Calculated properties

Compound, Space group, Case, Method, Remark, Result
PdNb₂S₆ (palladium niobium sulfide), "C2/m, No. 12", "W_Nb, 1/6 substitution", DFT-LDA, -, density of states N(E) averaged over approximately EF ± 0.4 eV 0.193 states/eV per atom
LuCuO2, P63/mmc, "Sr substituting for Lu, 1 in 8", GGA-PBEsol, doubtful, total magnetization of the cell 0.341 μ_B; highest spin magnetic moment among all atomic sites 0.031 μ_B
Na₂FeSe₂ (sodium iron selenide), "Ibam, No. 72", "Ga_Fe, 1/6 substitution", WC, not the ground state, total magnetization of the cell 19 μ_B; highest spin magnetic moment among all atomic sites 3.103 μ_B
MnFe₂Pd₂Ni₇ intermetallic, "P4̄m2, No. 115", "Pt_Pd, 1/8 substitution", r²SCAN+rVV10, doubtful: it includes the strain energy of another functional's geometry, ΔE_sub -0.56 eV
ZnGaAsS, "R3m, No. 160", "(112̄0) face, d_slab = 13.7 Å", r2SCAN meta-GGA, -, conduction band minimum below the vacuum level 3.66 eV
Cd2HgS3, Cmc21, "(100) surface, 12.4 Å film", HSE06 hybrid DFT, -, conduction band minimum below the vacuum level 4.27 eV
RbBaBr₃ (rubidium barium bromide), "Pmmn, No. 59", -, DFT-LDA, doubtful: it includes the strain energy of another functional's geometry, enthalpy of formation -2.26 eV/atom
Nb₂MoNi intermetallic, "P4/mmm, No. 123", "(110) face, d_slab = 9.1 Å", r2SCAN meta-GGA, -, surface energy γ 2.35 J/m2
In3AlN4, Pmm2, "Sn substituting for In (site 2 of 2), 1 in 12", r²SCAN+rVV10, -, calculated max. energy gap near EF 0.540 eV; calculated HOMO-LUMO gap 0.000 eV
ZnIrF6, R-3, -, HSE06 hybrid DFT, -, calculated max. energy gap near EF 2.097 eV; calculated HOMO-LUMO gap 2.059 eV; highest spin magnetic moment among all atomic sites 0.793 μ_B
Cu₂SiTe₃, "Fdd2, No. 43", -, r2SCAN meta-GGA, -, a-axis length 8.414 Å; unit-cell edge length b 25.21 Å; lattice constant c 11.79 Å
Rb3NbSe2Te2, Fmm2, -, r²SCAN+rVV10, -, V/N 38.9 A^3/atom
CoWP2, P63/mmc, -, N12, -, V/N 12.6 A^3/atom
Ti₄SnC₂Se, "P6̄m2, No. 187", "V_C×, 32 atoms/cell", GGA-PBEsol, -, density of states N(E) averaged over approximately EF ± 0.4 eV 0.517 states/eV per atom
B₃P₂As, "P3m1, No. 156", "V_P× (site 1 of 2), 24 atoms/cell", LAK, "doubtful: the cell, or its vacuum, may be too small for this result", total magnetization of the cell 1 μ_B; highest spin magnetic moment among all atomic sites 0.362 μ_B
YPtPdIn, F-43m, "(110) surface, 9.5 Å film", HSE06 hybrid DFT, doubtful: it includes the strain energy of another functional's geometry, surface energy γ 1.03 J/m2